Formula & Symmetry & Functional & Bulk modulus B$_{0}$ [GPa] \\
\hline
V3CrGa2N2 & P3m1 & DFT (r2SCAN) & 161 \\
C7H3AgN2O6 & #14 & r²SCAN+rVV10 & 25 \\
CrScO$_{3}$ & P2$_{1}$3 & r²SCAN+U & 203 \\
AuCsF$_{6}$ & R-3 & DFT (r2SCAN) & 15 \\
ZnTi$_{2}$ZrC & P4/mmm & DFT (r2SCAN) & 149 \\
FeYGe$_{2}$ & P2$_{1}$/m & DFT (r2SCAN) & 94 \\
La$_{6}$C$_{2}$NSe$_{3}$ & C2/m & DFT (r2SCAN) & 88 \\
In$_{5}$RhLa & P4/mmm & DFT (r2SCAN) & 73 \\
AlPd$_{5}$Ti & P4/mmm & DFT (r2SCAN) & 169 \\
La$_{2}$N$_{2}$S & C2/c & DFT (r2SCAN) & 91 \\
Hf5Sn3 & P63/mcm & DFT (r2SCAN) & 121 \\
VCl$_{3}$·6H$_{2}$O & P2$_{1}$/c & r²SCAN+U+rVV10 & 22 \\
Zn$_{5}$PdLa$_{6}$ & Cmmm & DFT (r2SCAN) & 53 \\
Ir$_{4}$FeY$_{2}$P$_{3}$ & P-4m2 & DFT (r2SCAN) & 203 \\
PdGeSe$_{4}$ & P2/m & r²SCAN+rVV10 & 36 \\
FeSn$_{2}$B$_{2}$O$_{6}$ & C2/m & r²SCAN+U+rVV10 & 37 \\
C$_{14}$H$_{19}$NO$_{5}$ & P1 & r²SCAN+rVV10 & 12 \\
ScY$_{2}$Te & Amm2 & r²SCAN+rVV10 & 60 \\
Bi$_{6}$MgO$_{20}$P$_{4}$ & P-1 & DFT (r2SCAN) & 70 \\
TaPd9Al2 & P4/mmm & DFT (r2SCAN) & 192 \\
Ti$_{3}$Ba$_{3}$O$_{8}$ & P-1 & r²SCAN+U & 135 \\
PtSiS & P213 & DFT (r2SCAN) & 159 \\
CuSr & R-3m & r²SCAN+rVV10 & 26 \\
InZr$_{2}$Hf$_{3}$ & Cmmm & DFT (r2SCAN) & 102 \\